Calculated properties

transition-state theory on rev-vdW-DF2//r2SCAN+rVV10 run on a-Si3N4 with an areal density of 4.3 per nm² for NH2 and 4.3 per nm² for NH, hexamethyldisilazane adsorbed, in-plane cell area 1.16 nm² (remark: not checked against measurements; one patch of a glass that a learned potential made; the slab has a lower form) finished: activation energy for molecular desorption from the Arrhenius equation at 250 °C = 0.63 eV, base-10 logarithm of the rate constant for desorption of the intact molecule in s⁻¹ at 150 °C = 10.6, base-10 logarithm of the rate constant for desorption of the intact molecule in s⁻¹ at 250 °C = 12.1, base-10 logarithm of the rate constant for desorption of the intact molecule in s⁻¹ at 350 °C = 13.1
transition-state theory on r2SCAN+rVV10 run on bare W(110), bis(ethylcyclopentadienyl)ruthenium adsorbed on a full inhibitor layer of 3-hexyne (bound by hexyne → C6H9* + ½ H2; 3.4 per nm²), less one molecule per cell,, 1.48 nm² cell (remark: not checked against measurements; with estimated vibrations) finished: activation energy for molecular desorption from the Arrhenius equation at 250 °C = 0.78 eV, log10(ν_des / s⁻¹) for desorption of the intact molecule at 250 °C = 18.2, base-10 logarithm of the rate constant for desorption of the intact molecule in s⁻¹ at 150 °C = 8.9, base-10 logarithm of the rate constant for desorption of the intact molecule in s⁻¹ at 250 °C = 10.7, base-10 logarithm of the rate constant for desorption of the intact molecule in s⁻¹ at 350 °C = 11.9
transition-state theory on rev-vdW-DF2//r2SCAN+rVV10 run on amorphous HfO2 surface bearing 6.7 OH groups per nm², dimethylbis(methylcyclopentadienyl)hafnium adsorbed on a full inhibitor layer of (dimethylamino)trimethylsilane (bound by SiMe3(NMe2) + H* → SiC3H9* + C2H7N; 2.5 per nm²), less one molecule per cell,, in-plane cell area 1.19 nm² (remark: not checked against measurements; one patch of a glass that a learned potential made; with estimated vibrations) finished: activation energy for molecular desorption from the Arrhenius equation at 250 °C = 0.78 eV, base-10 logarithm of the rate constant for desorption of the intact molecule in s⁻¹ at 150 °C = 9.1, base-10 logarithm of the rate constant for desorption of the intact molecule in s⁻¹ at 250 °C = 10.9, base-10 logarithm of the rate constant for desorption of the intact molecule in s⁻¹ at 350 °C = 12.1
transition-state theory on r2SCAN+rVV10 run on disordered RuO2 layer on Ru(0001), with 3.8 OH per nm² (a model of ruthenium's native oxide), butylphosphonic acid adsorbed, 1.57 nm² cell (remark: not checked against measurements; a lower, reacted state exists; one patch of a glass that a learned potential made) finished: activation energy for molecular desorption from the Arrhenius equation at 250 °C = 2.19 eV, log10(ν_des / s⁻¹) for desorption of the intact molecule at 250 °C = 20.8, base-10 logarithm of the rate constant for desorption of the intact molecule in s⁻¹ at 150 °C = -5.3, base-10 logarithm of the rate constant for desorption of the intact molecule in s⁻¹ at 250 °C = -0.3, base-10 logarithm of the rate constant for desorption of the intact molecule in s⁻¹ at 350 °C = 3.1, base-10 logarithm of the rate constant for desorption of the intact molecule in s⁻¹ at 450 °C = 5.5
transition-state theory on rev-vdW-DF2//r2SCAN+rVV10 run on clean Ru(0001) surface, 1-hexene adsorbed, in-plane cell area 1.01 nm² (remark: this method missed its lab check on desorption) finished: activation energy for molecular desorption from the Arrhenius equation at 250 °C = 1.82 eV, base-10 logarithm of the rate constant for desorption of the intact molecule in s⁻¹ at 150 °C = -2.4, base-10 logarithm of the rate constant for desorption of the intact molecule in s⁻¹ at 250 °C = 1.7, base-10 logarithm of the rate constant for desorption of the intact molecule in s⁻¹ at 350 °C = 4.5, base-10 logarithm of the rate constant for desorption of the intact molecule in s⁻¹ at 450 °C = 6.5
transition-state theory on HSE06-D3(BJ)//r2SCAN+rVV10 run on amorphous SiO2 surface bearing 4.1 OH groups per nm², (benzene)(1,3-cyclohexadiene)ruthenium adsorbed on a full inhibitor layer of (dimethylamino)trimethylsilane (bound by SiMe3(NMe2) + H* → SiC3H9* + C2H7N; 2.8 per nm²), less one molecule per cell,, in-plane cell area 1.45 nm² (remark: not checked against measurements; one patch of a glass that a learned potential made; the slab has a lower form; with estimated vibrations) finished: activation energy for molecular desorption from the Arrhenius equation at 250 °C = 0.63 eV, base-10 logarithm of the rate constant for desorption of the intact molecule in s⁻¹ at 150 °C = 10.4, base-10 logarithm of the rate constant for desorption of the intact molecule in s⁻¹ at 250 °C = 11.8, base-10 logarithm of the rate constant for desorption of the intact molecule in s⁻¹ at 350 °C = 12.8
transition-state theory on r2SCAN+rVV10 run on amorphous Al2O3 with 7.2 OH per nm², bis(cyclopentadienyl)dihydridomolybdenum adsorbed on a full inhibitor layer of acetic acid (bound by AcOH + OH* → C2H3O2* + H2O; 5.4 per nm²), 1.11 nm² cell (remark: not checked against measurements; one patch of a glass that a learned potential made; the reference layer relaxed to a lower form; the slab has a lower form; with estimated vibrations) finished: activation energy for molecular desorption from the Arrhenius equation at 250 °C = 0.53 eV, log10(ν_des / s⁻¹) for desorption of the intact molecule at 250 °C = 17.0, base-10 logarithm of the rate constant for desorption of the intact molecule in s⁻¹ at 150 °C = 10.7, base-10 logarithm of the rate constant for desorption of the intact molecule in s⁻¹ at 250 °C = 12.0, base-10 logarithm of the rate constant for desorption of the intact molecule in s⁻¹ at 350 °C = 12.8
transition-state theory on rev-vdW-DF2//r2SCAN+rVV10 run on clean Cu(111) surface, MoO2Cl2 adsorbed on a full inhibitor layer of ethanol (bound by EtOH → C2H5O* + ½ H2; 4.7 per nm²), in-plane cell area 1.48 nm² (remark: not checked against measurements; the inhibitors move aside, over an unknown barrier; with estimated vibrations) finished: activation energy for molecular desorption from the Arrhenius equation at 400 °C = 1.30 eV, base-10 logarithm of the rate constant for desorption of the intact molecule in s⁻¹ at 250 °C = 4.8, base-10 logarithm of the rate constant for desorption of the intact molecule in s⁻¹ at 400 °C = 7.7, base-10 logarithm of the rate constant for desorption of the intact molecule in s⁻¹ at 550 °C = 9.4
transition-state theory on optB88-vdW//r2SCAN+rVV10 run on amorphous MoO3 with an OH density of 4.1 nm⁻², as a model of native Mo oxide, tetrakis(dimethylamido)hafnium adsorbed on a full inhibitor layer of acetic acid (bound by AcOH + OH* → C2H3O2* + H2O; 4.1 per nm²), less one molecule per cell,, in-plane cell area 1.46 nm² (remark: not checked against measurements; a structure isn't fully relaxed; its electronic state is in doubt; one patch of a glass that a learned potential made; the reference layer relaxed to a lower form; with estimated vibrations) finished: activation energy for molecular desorption from the Arrhenius equation at 250 °C = 1.66 eV, base-10 logarithm of the rate constant for desorption of the intact molecule in s⁻¹ at 150 °C = 0.7, base-10 logarithm of the rate constant for desorption of the intact molecule in s⁻¹ at 250 °C = 4.5, base-10 logarithm of the rate constant for desorption of the intact molecule in s⁻¹ at 350 °C = 7.0
transition-state theory on ωB97M-V//r2SCAN+rVV10 run on hydroxylated monoclinic ZrO2(-111) facet bearing 4.5 bridging OH groups per square nanometer, 3-hexyne adsorbed, in-plane cell area 1.33 nm² (remark: not checked against measurements) finished: activation energy for molecular desorption from the Arrhenius equation at 250 °C = 0.76 eV, base-10 logarithm of the rate constant for desorption of the intact molecule in s⁻¹ at 150 °C = 8.0, base-10 logarithm of the rate constant for desorption of the intact molecule in s⁻¹ at 250 °C = 9.8, base-10 logarithm of the rate constant for desorption of the intact molecule in s⁻¹ at 350 °C = 10.9, base-10 logarithm of the rate constant for desorption of the intact molecule in s⁻¹ at 450 °C = 11.7
transition-state theory on optB88-vdW//r2SCAN+rVV10 run on TiN(111) with θ(O) = 1 at the next N sites and θ(H) = 1/3 on top of the O, (cyclopentadienyl)tris(dimethylamido)hafnium adsorbed, in-plane cell area 0.93 nm² (remark: not checked against measurements; crowded by its periodic images) finished: activation energy for molecular desorption from the Arrhenius equation at 250 °C = 1.55 eV, base-10 logarithm of the rate constant for desorption of the intact molecule in s⁻¹ at 150 °C = 2.9, base-10 logarithm of the rate constant for desorption of the intact molecule in s⁻¹ at 250 °C = 6.4, base-10 logarithm of the rate constant for desorption of the intact molecule in s⁻¹ at 350 °C = 8.8, base-10 logarithm of the rate constant for desorption of the intact molecule in s⁻¹ at 450 °C = 10.5
transition-state theory on r2SCAN+rVV10 run on native oxide of Co metal (wurtzite CoO(0001) model, 5.7 bridging OH groups per nm²), HfCl4 adsorbed on a full inhibitor layer of acetic acid (bound by AcOH + OH* → C2H3O2* + H2O; 5.7 per nm²), less one molecule per cell,, in-plane cell area 1.40 nm² (remark: not checked against measurements; with estimated vibrations) finished: activation energy for molecular desorption from the Arrhenius equation at 250 °C = 2.10 eV, log10(ν_des / s⁻¹) for desorption of the intact molecule at 250 °C = 17.9, base-10 logarithm of the rate constant for desorption of the intact molecule in s⁻¹ at 150 °C = -7.1, base-10 logarithm of the rate constant for desorption of the intact molecule in s⁻¹ at 250 °C = -2.3, base-10 logarithm of the rate constant for desorption of the intact molecule in s⁻¹ at 350 °C = 0.9